Computed values

[MACE-MPA-0 (machine-learned potential)] cadmium metastannate (space group R3c, No. 161): bulk modulus = 147 GPa [measured: CdSnO3 (phase not stated): bulk modulus = 185 GPa]
[PET-OMat-S (machine-learned potential)] TiMo2Si3Ge3 (space group C2, No. 5): bulk modulus = 166 GPa
[r2SCAN meta-GGA] W2Co2Cu3Ni (space group Fmmm, No. 69): bulk modulus = 239 GPa
[DFT (PBEsol)] BaSrPd2P2 (space group P-3m1): bulk modulus = 79 GPa